First-principles data

The reaction O-H* + GaMe3 → O-GaMe2* + CH4 (GaMe3 = trimethylgallium) at a full inhibitor layer of (dimethylamino)trimethylsilane (bound by SiMe3(NMe2) + H* → SiC3H9* + C2H7N; 2.5 per nm²), less one molecule per cell, on amorphous HfO2 with 6.7 OH/nm² (1.19 nm² of surface per supercell) was studied in optB88-vdW//r2SCAN+rVV10 (remark: not checked against measurements; one patch of a glass that a learned potential made), where its transition-state energy relative to the separated reactants equals -0.74 eV, its activation energy from the adsorbed state equals 0.38 eV, its shift of the transition-state energy by the inhibitor, inhibited less uninhibited surface, each at its best site equals -0.22 eV, its adsorbed-product state energy with respect to the isolated reactants equals -2.61 eV and its E(separated products) − E(separated reactants) equals -2.30 eV.

The reaction O-H* + MoOCl4 → O-MoOCl3* + HCl on amorphous InGaZnO4 with 6.9 OH/nm² (1.16 nm² of surface per supercell) was studied in HSE06-D3(BJ)//r2SCAN+rVV10 (remark: r2SCAN+rVV10 missed its lab check on barriers; a higher saddle may lie on the way; an unconfirmed saddle; one patch of a glass that a learned potential made; the slab has a lower form), where its transition-state energy relative to the separated reactants equals -0.91 eV.

The reaction Ru(tmm)(CO)3 → C7H5O3Ru* + H* (by C-H scission; Ru(tmm)(CO)3 = tricarbonyl(trimethylenemethane)ruthenium) at a full inhibitor layer of aniline (bound by aniline → C6H6N* + ½ H2; 2.7 per nm²), less one molecule per cell, on clean W(110) (1.48 nm² of surface per supercell) was studied in rev-vdW-DF2//r2SCAN+rVV10 (remark: not checked against measurements), where its transition-state energy relative to the separated reactants equals -2.21 eV, its activation energy from the adsorbed state equals 0.48 eV, its shift of the transition-state energy by the inhibitor, inhibited less uninhibited surface, each at its best site equals 2.79 eV and its adsorbed-product state energy with respect to the isolated reactants equals -3.02 eV.

Within r2SCAN+rVV10, the reaction [C6H5O]* + Ru(EtCp)2 → EtCp* + [C6H5O]Ru(EtCp) (Ru(EtCp)2 = bis(ethylcyclopentadienyl)ruthenium) at a full inhibitor layer of phenol (bound by phenol → C6H5O* + H*; 1.7 per nm²) on amorphous Si3N4 film surface with NH2 and NH site densities of 4.3 and 4.3 nm⁻², respectively (1.16 nm² of surface per supercell) (remark: not checked against measurements; from a constrained structure, not a true saddle; its edge-sharing tetrahedra may be unusually reactive; one patch of a glass that a learned potential made; the slab has a lower form) is found to have a transition-state energy relative to the separated reactants of 4.61 eV and an activation energy from the adsorbed state of 5.68 eV.

The reaction Ru(tmm)(CO)3 → Ru(tmm)(CO)3* (between the inhibitors; Ru(tmm)(CO)3 = tricarbonyl(trimethylenemethane)ruthenium) at a full inhibitor layer of (dimethylamino)dimethyl(octyl)silane (bound by SiMe2(nOct)(NMe2) → SiC12H28N* + ½ H2; 1.9 per nm²) on clean Ru(0001) (1.57 nm² of surface per supercell) was studied in r2SCAN+rVV10 (remark: not checked against measurements; the top may be a constrained point on the way into the layer), where its transition-state energy relative to the separated reactants equals -0.33 eV and its activation energy from the adsorbed state equals 0.68 eV.

The reaction HfCp(NMe2)3 → C11H22HfN3* + H* (by C-H scission; HfCp(NMe2)3 = (cyclopentadienyl)tris(dimethylamido)hafnium) at a full inhibitor layer of butyltrihydroxysilane (bound by Si(nBu)(OH)3 → SiC4H11O3* + ½ H2; 5.4 per nm²) on clean Cu(111) (1.48 nm² of surface per supercell) was studied in r2SCAN+rVV10 (remark: not checked against measurements; a surface atom is drawn up, over an unknown barrier; from a constrained structure, not a true saddle; the reference layer relaxed to a lower form), where its transition-state energy relative to the separated reactants equals 3.53 eV, its activation energy from the adsorbed state equals 4.11 eV and its shift of the transition-state energy by the inhibitor, inhibited less uninhibited surface, each at its best site equals 4.18 eV.

The reaction [C4H10Si]H* + Ru(EtCp)2 → [C4H10Si]Ru(EtCp)* + EtCpH (Ru(EtCp)2 = bis(ethylcyclopentadienyl)ruthenium) at a full inhibitor layer of butylsilane (bound by SiH3(nBu) → SiC4H11* + ½ H2; 5.6 per nm²), less one molecule per cell, on clean (100) surface of TiN (1.78 nm² of surface per supercell) was studied in optB88-vdW//r2SCAN+rVV10 (remark: not checked against measurements; from a constrained structure, not a true saddle; other bonds change too), where its transition-state energy relative to the separated reactants equals 4.97 eV and its activation energy from the adsorbed state equals 5.81 eV.

The reaction CoCp(CO)2 → Co(C5H5)(CO)* + CO* (CoCp(CO)2 = dicarbonyl(cyclopentadienyl)cobalt) on bare Mo(110) (1.12 nm² cell) was studied in rev-vdW-DF2//r2SCAN+rVV10 (remark: r2SCAN+rVV10 missed its lab check on barriers), where its transition-state energy relative to the separated reactants equals -3.87 eV.

The reaction O-H* + Ir(MeCp)(chd) → O-Ir(MeCp)(chd·H)* (Ir(MeCp)(chd) = (1,3-cyclohexadiene)(methylcyclopentadienyl)iridium) at a full inhibitor layer of (dimethylamino)trimethylsilane (bound by SiMe3(NMe2) + H* → SiC3H9* + C2H7N; 0.7 per nm²) on methylated amorphous SiO2 with 2.8 × 10¹⁴ Si-CH3/cm² and 1.4 × 10¹⁴ OH/cm² (SiOCH model) (1.45 nm² of surface per supercell) was studied in r2SCAN+rVV10 (remark: not checked against measurements; one patch of a glass that a learned potential made; the slab may have a lower form), where its transition-state energy relative to the separated reactants equals 1.30 eV, its activation energy from the adsorbed state equals 1.97 eV, its shift of the transition-state energy by the inhibitor, inhibited less uninhibited surface, each at its best site equals 0.71 eV and its adsorbed-product state energy with respect to the isolated reactants equals -0.01 eV.

Within optB88-vdW//r2SCAN+rVV10, the reaction O-H* + RuO4 → O-RuO3(OH)* on Si0.5Ge0.5(100) whose mixed Si-Ge dimers bear OH on Si and H on Ge, on alternating sides of the row (1.22 nm² of surface per supercell) (remark: r2SCAN+rVV10 missed its lab check on barriers; a lower path may exist; one random arrangement of the alloy) is found to have a transition-state energy relative to the separated reactants of -0.44 eV.

Within optB88-vdW//r2SCAN+rVV10, the reaction [C4H9S]* + HfCl4 → Cl* + [C4H9S]HfCl3 at a full inhibitor layer of butanethiol (bound by BuSH → C4H9S* + ½ H2; 7.0 per nm²), less one molecule per cell, on clean Rh(111) (0.99 nm² of surface per supercell) (remark: not checked against measurements; a higher saddle may lie on the way; from a constrained structure, not a true saddle; its electronic state is in doubt; r2SCAN+rVV10's magnetism here may be an artefact; the reference layer relaxed to a lower form) is found to have a transition-state energy relative to the separated reactants of 2.55 eV and an activation energy from the adsorbed state of 3.07 eV.

The reaction Mo(cht)(CO)3 → Mo(cht)(CO)2* + CO* (Mo(cht)(CO)3 = tricarbonyl(cycloheptatriene)molybdenum) on bare TaN(100), cubic phase, distorted (1.54 nm² of surface per supercell) was studied in rev-vdW-DF2//r2SCAN+rVV10 (remark: r2SCAN+rVV10 missed its lab check on barriers; a structure isn't fully relaxed; its electronic state is in doubt; the ideal slab's distortion is peculiar to this cell), where its transition-state energy relative to the separated reactants equals -1.48 eV.

Within rev-vdW-DF2//r2SCAN+rVV10, the reaction Ru(tmm)(CO)3 → C7H5O3Ru* + H* (by C-H scission, on the surface's metal atoms; Ru(tmm)(CO)3 = tricarbonyl(trimethylenemethane)ruthenium) on bare tetragonal W2N(001) (β-Mo2N structure type) (1.46 nm² of surface per supercell) (remark: r2SCAN+rVV10 missed its lab check on barriers; its electronic state is in doubt; the slab has a lower form) is found to have a transition-state energy relative to the separated reactants of -3.73 eV.

The reaction Mo(PhEt)2 → Mo(PhEt)* + PhEt (Mo(PhEt)2 = bis(ethylbenzene)molybdenum) on Si(100)-(2×1), with one Cl on each dimer atom (1.18 nm² cell) was studied in rev-vdW-DF2//r2SCAN+rVV10 (remark: r2SCAN+rVV10 missed its lab check on barriers; a lower path may exist; a structure isn't fully relaxed; from a constrained structure, not a true saddle; its electronic state is in doubt), where its transition-state energy relative to the separated reactants equals 1.14 eV.

The reaction [C2H3O2]* + HfCl4 → Cl* + [C2H3O2]HfCl3* at a full inhibitor layer of acetic acid (bound by AcOH + OH* → C2H3O2* + H2O; 4.5 per nm²), less one molecule per cell, on hydroxylated m-ZrO2(-111) with 4.5 bridging OH/nm² (1.33 nm² of surface per supercell) was studied in optB88-vdW//r2SCAN+rVV10 (remark: not checked against measurements; a higher saddle may lie on the way; an unconfirmed saddle), where its transition-state energy relative to the separated reactants equals -1.87 eV and its activation energy from the adsorbed state equals 0.29 eV.

The reaction MoCl5 → MoCl4* + Cl* at a full inhibitor layer of benzoic acid (bound by PhCOOH + OH* → C7H5O2* + H2O; 4.5 per nm²), less one molecule per cell, on amorphous Al2O3 with 7.2 OH per nm² (1.11 nm² cell) was studied in optB88-vdW//r2SCAN+rVV10 (remark: not checked against measurements; from a constrained structure, not a true saddle; one patch of a glass that a learned potential made; the slab has a lower form), where its transition-state energy relative to the separated reactants equals 0.23 eV, its activation energy from the adsorbed state equals 1.19 eV and its shift of the transition-state energy by the inhibitor, inhibited less uninhibited surface, each at its best site equals 1.81 eV.